Calculated properties

| crystal | case | functional | remark | log₁₀(k_TST/s⁻¹) per bond (80 °C, [etchant] = 1 M) | log₁₀(k_TST/s⁻¹) per bond (160 °C, [etchant] = 1 M) |
|---|---|---|---|---|---|
| acid hydrolysis of the Si–F bond in Si(SiH3)3–F (a cluster model of halogen-etched silicon) by H3O⁺ in aqueous solution | 3 more waters included explicitly, 1 mol dm⁻³ etchant, proceeds directly with no adduct | LC-ωPBE-D3(BJ)/SMD//B3LYP-D4 | this method missed its lab check; the change with temperature is unreliable; a structure keeps a stray imaginary mode; rough, as its top isn't a saddle; probably too high, as the hydronium must stay beside the bond | -1.6 | -0.6 |